low-density amorphous InGaZnO<sub>4</sub> (5.53 g/cm³), In atom (bonded to 5 O; to 6 O without the defect; 2.56 Å from the defect) at an O vacancy holding one H (charge +1; as H on metal; the missing O was bonded to 3 In and 1 Ga; nearest metals Ga at 1.9 Å, In at 2.5 Å, In at 2.5 Å, In at 2.6 Å and Ga at 3.3 Å) by DFT-r2SCAN (remark: such values missed their lab check, which had only other elements; a learned potential made the glass) => ¹¹⁵In quadrupolar coupling constant C_Q 144 MHz, EFG asymmetry parameter η 0.43